DFT results

r2SCAN+rVV10 predicts that monoclinic (P21/c) HfO2 with Sc on 6.25% of cation sites and F on 3.12% of anion sites (zero stress, one Hf30Sc2O62F2 special quasirandom structure (SQS)) has a mean Bader charge of Sc of 2.14 e, a mean Bader charge of Hf of 2.72 e, a mean Bader charge of O of -1.36 e and a mean Bader charge of F of -0.81 e.

PBEsol ΔSCF on r2SCAN+rVV10 geometries predicts that a C atom (in C12H33HfN4; bonded to 3 H and C; one of 4 alike) of reacted Hf(NEtMe)4 (turned into C12H33HfN4 (with H from the slab, on O and Zr)) on hydroxylated m-ZrO2(-111) at a bridging OH coverage of 4.5 nm⁻² (at a coverage of 0.75/nm²) (remark: its lab check passed, but had no case like this; other products may be lower) has a core-level C 1s binding energy (from the vacuum level of the adsorbate-free surface, calibrated to one measured line) of 289.22 eV.